Simulation summary

formula, space group, case, functional, remark, result
Pt3AuAl8, Pm-3m, -, DFT (PBEsol), -, average DOS within approximately ±0.4 eV of the Fermi level 0.368 states/eV per atom; Voigt–Reuss–Hill shear modulus 36.31 GPa; Young's modulus (Voigt–Reuss–Hill average) 99.78 GPa; max. Γ phonon freq. (computed cell) 330.7 1/cm; Voigt-Reuss-Hill Poisson ratio ν_VRH 0.374; aggregate compressional wave velocity VP 4.759 km s⁻¹
Sc8In2AlGa, Imm2, -, LAK, -, average DOS within approximately ±0.4 eV of the Fermi level 1.024 states/eV per atom
ZrSe, P4/nmm, -, DFT (PBEsol), -, average DOS within approximately ±0.4 eV of the Fermi level 0.589 states/eV per atom
Na2NiPd2, C2/m, -, SOGGA, -, "average DOS within approximately ±0.4 eV of the Fermi level 1.151 states/eV per atom; spin polarization around the Fermi energy -33.76 %; largest single-site spin moment (m_max) 0.422 μ_B; E_mix (ref. Na2Pd3 and Na2Ni3, both Immm) -10.54 meV/atom"
Hf2TaMoS4Se4, C2/m, -, DFT-LDA, not the ground state, average DOS within approximately ±0.4 eV of the Fermi level 0.550 states/eV per atom; largest single-site spin moment (m_max) 0.000 μ_B
Mg3Hf3NiPd5, Cmm2, at 4 GPa, rev-vdW-DF2, -, average DOS within approximately ±0.4 eV of the Fermi level 0.589 states/eV per atom
Fe5Ge, C2/m, -, r2SCAN meta-GGA, -, average DOS within approximately ±0.4 eV of the Fermi level 0.546 states/eV per atom; spin polarization around the Fermi energy -36.53 %; largest single-site spin moment (m_max) 2.805 μ_B
Zr8FeNiCo2, P422, -, WC, -, average DOS within approximately ±0.4 eV of the Fermi level 1.176 states/eV per atom